DFT results

surface obtained by adsorbing 7.7 HCl per nm² on bare a-InGaZnO4, 1.16 nm^2 surface supercell by r2SCAN+rVV10 (remark: a rebuilt layer, which a real surface needn't reach; from a provisional projection; one patch of a glass that a learned potential made) -> average Zn-O back-bond ICOHP before surface modification (bonds that stay intact, surface Zn that receives 1 added Cl) -2.04 eV, bond-averaged ICOHP for intact back bonds from surface Zn with 1 added Cl to neighboring O, after modification -1.84 eV
α-quartz silicon dioxide, Si-site Ge neighboring a native O interstitial, charge +1, spin 1/2, about C1 symmetry, nucleus: O with 1 Si at 1.64 Å and 1 Ge at 1.70 Å, 2.63 Å from the atom with the most spin by DD-PBE0 on HSE06 geometries -> isotropic ¹⁷O hyperfine constant A_iso -7.23 MHz, ¹⁷O axial hyperfine parameter b with A∥ = a + 2b -3.71 MHz, ¹⁷O quadrupolar coupling constant CQ -7.35 MHz, atomic spin population (Voronoi partitioning) 0.017 electrons
β-Si3N4(0001) with 6.0 OH and 6.0 NH per nm², inhibitor layer of bis(dimethylamino)dimethylsilane (bound by SiMe2(NMe2)2 + H* → SiC4H12N* + C2H7N), 1.50 nm² cell by optB88-vdW//r2SCAN+rVV10 (remark: r2SCAN+rVV10 missed its lab check on layers' densities and losses; the slab has a lower form) -> coverage-dependent reaction energy per added molecule (0 to 0.7 molecules per nm²) -1.27 eV, coverage-dependent reaction energy per added molecule (0.7 to 1.3 molecules per nm²) -1.25 eV, coverage-dependent reaction energy per added molecule (1.3 to 2 molecules per nm²) -1.31 eV, coverage-dependent reaction energy per added molecule (2 to 2.7 molecules per nm²) 0.18 eV
organosilicate glass (SiCOH) with CH3/Si = 1 (Si22C22O33H66 model), one N2 molecule, bottleneck of one cell, d(center–nearest atom) = 1.95 Å in the unperturbed host, guest–host d_min = 2.54 Å for N···H by transition-state theory on r2SCAN+rVV10 (remark: not checked against measurements; the glass is a bond-switching model; the top is approximate, as no saddle converged; uncertain by an order of magnitude or more; a real film may be far more permeable) -> log10 P at 25 °C for that cell (dilute-gas permeability P in mol/(m·s·Pa)) -16.1, log10 P at 200 °C for that cell (dilute-gas permeability P in mol/(m·s·Pa)) -15.3, log10 P at 400 °C for that cell (dilute-gas permeability P in mol/(m·s·Pa)) -14.8
reaction CH2CHC* + O* → CHCHC* + OH* on the Ir(111) surface by rev-vdW-DF2 -> length of the breaking C-H bond in the transition state 1.37 Å, d(H–O) at the transition state for the incipient bond 1.25 Å, magnitude of the imaginary vibrational wavenumber at the saddle point, slab kept rigid 1497 cm^-1, q_ads(TS), net Bader charge -0.99 e, ZPE difference between transition state and initial state -0.15 eV
monoclinic HZO (space group Pc), Hf-site Cu, N↑ − N↓ equivalent to 4 μB at q = +1 and 3 μB at q = 0 by DD-r2SCAN (remark: one charge is never the lowest (negative U); the same atoms are lower as another defect; the spin is unsure) -> mass-weighted lattice relaxation ΔQ between the +1 and 0 charge states 2.91 amu^½ Å, maximum displacement of any atom between the q = +1 and q = 0 geometries 0.15 Å
a-In–Ga–Zn–O with cation ratio In:Ga:Zn = 4:1:1, O atom (bonded to 4 In; 2.63 Å from the defect) at interstitial H (charge +1; as a hydroxyl; nearest metals In at 2.4 Å, In at 2.8 Å, In at 2.8 Å, In at 2.9 Å and Ga at 3.0 Å) by r2SCAN (remark: not checked against measurements; a learned potential made the glass; without the cell's charged background, about 0.2 eV higher per unit of positive charge; with the core hole its sign may differ) -> initial-state chemical shift of the O 1s binding energy from its mean in the defect-free film 0.18 eV, initial-state O 1s core-level binding energy shift relative to the same atom in the defect-free structure 0.15 eV
solid Dy(iPr-guan)3, molecular solid, space group: P-1, formula units per primitive cell: 2 by rev-vdW-DF2 -> average Dy–N bond length 2.383 Å, closest intermolecular H···H contact 2.18 Å, shortest C···H contact between neighbouring molecules 2.77 Å, closest intermolecular C···C contact 3.50 Å
the aqueous equilibrium [Al(H2O)6]³⁺ + C6H4NO2⁻ ⇌ [Al(C6H4NO2)(H2O)4]²⁺ + 2 H2O, ligand, in any protonation state: picolinate by PBE0-D3(BJ)/SMD//B3LYP-D4 with no outer waters (remark: the same calculation in ωB97M-V/SMD missed its lab check; the method's mean absolute error on like measurements is 8.8 log units) -> base-10 logarithm of the binding constant K at 25 °C 18.1
trigonal sodium copper sulfide (NaCu4S4) (space group P-3m1), cell and coordinates from the r²SCAN meta-GGA by r2SCAN + Boltzmann transport with a constant mean free path (remark: this method missed its lab check; so anisotropic that a polycrystal's value can lie far from the mean; numerically unsure, as it hardly conducts in one direction) -> low-field Hall coefficient R0 for H ∥ a at T = 295 K 6.63 ×10⁻¹⁰ m³/C, weak-field ordinary Hall constant at 295 K for a c-axis field (positive if hole-like) 10.2 ×10⁻¹⁰ m³/C, directionally averaged low-field Hall coefficient R0 at T = 295 K 7.81 ×10⁻¹⁰ m³/C
BaTiO3(001) thin-film capacitor (polar tetragonal P4mm phase) with VN(001) electrodes at zero bias (short circuit), 17 cation planes thick, ending in BaO, rock-salt VN strained to fit the film, abrupt single-domain model by r2SCAN+rVV10 (remark: not checked against measurements; carriers spilled into the film in r2SCAN+rVV10, so barriers and fields reflect a pinned band edge, not the interface) -> out-of-plane electric field in the film (negative when opposite to the polarization) 1.4 MV/cm
amorphous HfO2 (6.7 F nm⁻²), reaction Hf* + 4 F* + 3 SiI4(g) → Hf vacancy + HfFI3(g) + 3 SiFI3(g) at a top Hf atom (originally bonded to 5 F and 1 O), 1.19 nm^2 surface supercell by r2SCAN+rVV10 (remark: this method missed its lab check on which materials etch; one patch of a glass that a learned potential made; the surface is metastable, as it has a lower form) -> overall reaction energy, normalized per atom removed 3.57 eV
a-GaZnO (Ga:Zn = 1:1), O atom (bonded to 1 Ga and 3 Zn; 2.67 Å from the defect) at interstitial H (charge -1; as H on metal; nearest metals Zn at 1.7 Å, Zn at 1.9 Å, Zn at 2.3 Å, Zn at 2.8 Å and Zn at 3.0 Å) by r2SCAN (remark: not checked against measurements; a learned potential made the glass; usually not the lowest form at this charge; includes a lasting rearrangement of the glass; without the cell's charged background, about 0.2 eV higher per unit of positive charge; with the core hole its sign may differ) -> initial-state chemical shift of the O 1s binding energy from its mean in the defect-free film 0.24 eV, initial-state O 1s core-level binding energy shift relative to the same atom in the defect-free structure -0.28 eV
Ni on Rh(111) in pseudomorphic registry by RPBE (remark: the same calculation in r2SCAN+rVV10 missed its lab check on wetting) -> ΔEf (ML 1) per atom vs. unstrained bulk metal, negative for wetting 0.11 eV, formation energy per atom of monolayer 2 relative to the unstrained bulk metal 0.09 eV, formation energy per atom of monolayer 3 relative to the unstrained bulk metal 0.15 eV, difference in surface energy between the 1 ML-covered and clean substrate, film atoms referenced to the bulk metal 0.27 J m-2, Eb(1 ML) = (E_slab + N E_atom − EML/slab)/N 4.03 eV, energy change per atom on swapping the first monolayer with the substrate's outermost layer -0.05 eV
Ga2O3 in the amorphous phase, O atom (bonded to 3 Ga; 2.50 Å from the defect) (the lower in coupling of 2 such) at interstitial H (charge -1; as H on metal; nearest metals Ga at 1.5 Å, Ga at 1.9 Å, Ga at 2.9 Å, Ga at 3.2 Å and Ga at 3.3 Å) by r2SCAN (remark: such values missed their lab check; a learned potential made the glass; usually not the lowest form at this charge) -> ¹⁷O C_Q 5.85 MHz, quadrupolar asymmetry 0.47
short-circuited capacitor of tetragonal P42/nmc Hf0.5Zr0.5O2(100) with Si-terminated CoSi2(001) electrodes, 8 cation planes thick, ordered alloy, clamped to the polar phase's lattice, pseudocubic indices, fourfold axis in the plane along the polar phase's long axis, fluorite-type CoSi2 strained to fit the film, abrupt single-domain model, planes counted from an interface, mean of both sides by r2SCAN+rVV10 (remark: not checked against measurements; the electrode is strained by up to 5.1%; the film didn't stay uniform, so its phase and any polarization are only the starting ones) -> Bader charge averaged over the cations in cation plane 1 2.45 e, Bader charge averaged over the cations in cation plane 2 2.67 e, Bader charge averaged over the cations in cation plane 3 2.67 e, Bader charge averaged over the cations in cation plane 4 2.67 e